formula, space group, case, theory, remark, vacuum work function [eV]
perovskite NbCaO3(001) surface, -, 5.5 Å film, mBEEF, -, 2.58
Zr3NbTe8, R-3m, "sheet, 2 layers", HSE06+D3(BJ), doubtful, 4.84
AgNiCaGe(100) surface, "P4/nmm, no. 129", 5.9 Å film, DFT (r2SCAN), -, 3.19
SnHfSe2Te2(100) surface, "C2/m, no. 12", 18.6 Å film, hybrid DFT (HSE06), -, 5.42
In6GaBi2, -, "(001) film, about 8 Å thick (on the ordered crystal's own axes), with Sn for the outermost In", DFT (r2SCAN), -, 3.92
KRh2P2, I4/mmm, "(100) surface, 3.9 Å film", MS-B86bl, -, 4.13
MoMnP2(11-20) surface, "P6_3/mmc, no. 194", 6.4 Å film, DFT (r2SCAN), doubtful: the cell isn't fully relaxed, 4.67
SrIr4Ga2Ge4, -, "(001) film, about 9 Å thick (on the ordered crystal's own axes)", hybrid DFT (HSE06), doubtful: this k-mesh is coarse for a metal, 4.97
Pd2BaSb2, -, "(100)-oriented film, about 7 Å thick", vdW-DF3-opt1, -, 3.94
Al2Ti(010) surface, "Pmmn, no. 59", 9.4 Å film, DFT-PBEsol, -, 4.04
PdRu2Hf3, -, "(101)-oriented film, about 12 Å thick ({310} on the underlying cubic axes), with Co for the outermost Ru", hybrid DFT (HSE06), doubtful, 3.96
OsKOBr4, -, "substitutional Na on the K site in a sheet, 1 in 4", DFT-PBEsol, doubtful, 6.26
Ni6MgGe6(10-11) surface, "P6/mmm, no. 191", 3.8 Å film, r²SCAN+rVV10, -, 4.71
Ga2PdPtZr2(11-20) surface, "P-6m2, no. 187", 8.9 Å film, DFT (r2SCAN), -, 4.56
Y2SbTe, R-3m, "(11-20) surface, 4.3 Å film", DFT (r2SCAN), -, 3.26
Ni2LaSbN(100) surface, "Cmcm, no. 63", 5.6 Å film, DFT-PBEsol, -, 4.12